Calculated properties

- amorphous InGaZnO_x (In/Ga/Zn molar ratio 3/1/1), O atom (neighbours Zn at 1.84 Å (which has 4 O), In at 2.01 Å (5 O), In at 2.06 Å (5 O); 2.86 Å from the defect) at an O vacancy holding one H (charge +1; as H on metal; the missing O was bonded to 2 In, 1 Ga and 1 Zn; nearest metals Ga at 1.8 Å, Zn at 2.3 Å, In at 2.6 Å, In at 2.9 Å and In at 3.1 Å): r2SCAN meta-GGA (remark: not checked against measurements; a learned potential made the glass; without the cell's charged background, about 0.2 eV higher per unit of positive charge; with the core hole its sign may differ) initial-state O 1s binding-energy shift (relative to its element's mean in the defect-free film) -0.19 eV, initial-state O 1s binding-energy shift (relative to the same atom without the defect) 0.40 eV